DFT results

At the ωB97M-V//ωB97X-D3(BJ) level, the gas-phase dissociative ionization e⁻ + InH2Et → InH2 + C2H5⁺ + 2 e⁻ (remark: not checked against measurements) shows a thermodynamic threshold (T = 0 K) of 10.51 eV. According to r2SCAN, W diffusing by the vacancy mechanism in TiSi$_{2}$ [Fddd] (on the Ti sublattice, in a pair with one Ti vacancy, cell setting with a < b < c) has a net Bader charge of the W atom in the transition state of 0.08 e, a magnetic moment of W at the transition state of 0.61 Bohr magnetons, a relaxation volume ΔV$_{rel}$ at the transition state of 4.6 Å³ and a shortest W-Si interatomic distance at the saddle point of 2.36 Å. According to HSE06 ΔSCF on r2SCAN geometries, an O atom (of a hydroxyl; neighbours Ga at 1.96 Å (which has 4 O), Ga at 2.15 Å (6 O), Ga at 2.25 Å (5 O); H at 0.979 Å; 0.98 Å from the defect) at interstitial H (charge +1; as a hydroxyl; nearest metals Ga at 2.5 Å, Ga at 2.7 Å, Ga at 2.8 Å, Ga at 2.8 Å and Ga at 2.8 Å) in Ga$_{2}$O$_{3}$ with an amorphous structure (remark: a learned potential made the glass; without the cell's charged background, about 0.2 eV higher per unit of positive charge) has an oxygen 1s core-level binding energy minus its mean value in the film without defects of 1.75 eV. According to harmonic transition-state theory on rev-vdW-DF2, the fragmentation of surface-bound Ti(N(CH$_{3}$)$_{2}$) into adsorbed atomic titanium and adsorbed N(CH$_{3}$)$_{2}$ on the aluminum-terminated Al$_{3}$Ti(110) facet (remark: this method missed its lab check on barriers; the program warned about an electronic state) has a 200 °C forward rate constant, log10(k/s⁻¹) of 3.6, a 300 °C forward rate constant, log10(k/s⁻¹) of 5.2, a 400 °C forward rate constant, log10(k/s⁻¹) of 6.3 and a log10(k$_{rev}$/s⁻¹) at 300 °C, per site at unit coverages of 9.3. According to ωB97M-V//ωB97X-D3(BJ), the gas-phase dissociation SnMeF3 → SnF3 + CH3 (remark: not checked against measurements) has a bond dissociation energy at 0 K of 3.05 eV. According to r2SCAN, a Zn atom (bonded to 5 O; 2.80 Å from the defect) at interstitial H (charge +1; as a hydroxyl; nearest metals Ga at 2.5 Å, Ga at 2.6 Å, Ga at 2.7 Å, In at 2.8 Å and Zn at 2.8 Å) in amorphous InGaZnO4 (cooled at 270 K/ps) (remark: not checked against measurements; a learned potential made the glass; without the cell's charged background, about 0.2 eV higher per unit of positive charge; with the core hole its sign may differ) has an initial-state Zn 1s core-level shift (CLS) from the mean Zn binding energy in the defect-free film of -0.41 eV and an initial-state Zn 1s core-level shift (CLS) from the same atom's binding energy in the pristine structure of -0.03 eV. At the transition-state theory on optB88-vdW//r2SCAN+rVV10 level, the reaction N-H* + Mo(NMe2)4 → N-Mo(NMe2)3* + HNMe2 (Mo(NMe2)4 = tetrakis(dimethylamido)molybdenum) at a full inhibitor layer of acetic acid (bound by AcOH + NH2* → C2H3O2* + NH3; 4.3 per nm²) on a-Si$_{3}$N$_{4}$ with 4.3 NH$_{2}$/nm² and 4.3 NH/nm² (1.16 nm² surface unit cell, gas-phase pressure of 10 Pa) (remark: not checked against measurements; its edge-sharing tetrahedra may be unusually reactive; its electronic state is in doubt; one patch of a glass that a learned potential made; the slab has a lower form; with estimated vibrations) shows a log10 of the rate constant of the reverse reaction in s⁻¹ at 250 °C of 9.3. At the optB88-vdW//rev-vdW-DF2 level, the reaction CH3NH2* → CH2NH2* + H* on Ni/Si-terminated NiSi(010) (axes b < a < c) (remark: the same calculation in rev-vdW-DF2 missed its lab check) shows an activation barrier relative to the adsorbed reactant of 1.45 eV and an apparent activation energy relative to the gas-phase reactant of 0.04 eV. According to HSE06-D3(BJ)//r2SCAN+rVV10, the reaction Cu* + 2 Cl* + 2 Hhfac(g) → Cu vacancy + Cu(hfac)2(g) + 2 HCl(g) at a top Cu atom (originally bonded to 4 Cl) on CuCl$_{2}$(001) facet (surface unit cell of 1.67 nm²) (remark: r2SCAN+rVV10 missed its lab check on which materials etch; a lower magnetic state may exist; its electronic state is in doubt) has an overall reaction energy per removed atom of 3.13 eV. At the PBEsol on rescaled r2SCAN geometries level, a free-standing 4.04 nm thick (100) film of Ir [Fm-3m] (21 atomic layers) (remark: not checked against measurements) shows a per-atom excess energy E$_{exc}$ vs. bulk (0 K) of 0.144 eV per atom and an energy relative to bulk, normalised to the nominal surface area (T = 0 K) of 3.30 J m-2. According to r2SCAN+rVV10, the etch step SF6(g) → 2 F (each on 2 Cu) + SF4 (on 1 Cu), where the SF4 is held only through its F, with no bond from its S to the surface (SF6 breaking its S-F bond) on clean (110) surface of copper (surface unit cell of 1.08 nm²) (remark: not checked against measurements) has an intrinsic activation energy (relative to the adsorbed reactant) of 0.15 eV, a transition-state energy vs. reactants at infinite separation of -0.13 eV, a barrier height for the reverse reaction of 3.05 eV and an overall barrier height, max(E$_{j}$ − E$_{i}$) for state j after state i of 0.15 eV. At the r2SCAN level, Al$_{3}$Ru$_{2}$ [I4/mmm] shows an average Bader charge of Ru of -2.85 e and an average Bader charge of Al of 1.90 e.